DFT results

compound & space group & theory & result \\
\hline
bismuth bromide (BiBr) & C2/m & HSE06 & computed lowest direct bandgap 1.27 eV \\
RbBrCl2 & I4/mcm & HSE06 & computed Eg 3.66 eV \\
AgTaS2 & P63mc & HSE06 & computed Eg 0.10 eV \\
thallium mercury selenide (Tl4HgSe3) & Ibam & r2SCAN+rVV10 & modulus of elasticity in shear 10 GPa; E-modulus 27 GPa \\